First-principles data

Q: What does PBEsol ΔSCF on r2SCAN+rVV10 geometries give for an F atom (bonded to C; one of 6 alike) of intact adsorbed octafluorocyclobutane on pristine (-111) facet of m-HfO2 (surface concentration Γ = 0.76 nm⁻²) (remark: its lab check passed, but had no case like this)?
A: The F 1s BE (vs. E_vac of the adsorbate-free surface, one-point calibration to experiment) is 694.35 eV.

Q: What does r2SCAN ΔSCF on r2SCAN+rVV10 geometries give for an F atom (bonded to Al of the surface) of reacted MoF6 (split into F5MoO (with O from the slab, with no bond to the surface) and F (on Al)) on amorphous Al2O3 with a surface OH density of 7.2 nm⁻² (surface concentration Γ = 0.90 nm⁻²) (remark: its lab check passed, but had no case like this; one small patch, and a learned potential made the glass; the surface is metastable, as it has a lower form; includes a rearrangement of the slab; other products may be lower)?
A: The F 1s BE (vs. E_vac of the adsorbate-free surface, one-point calibration to experiment) is 689.69 eV.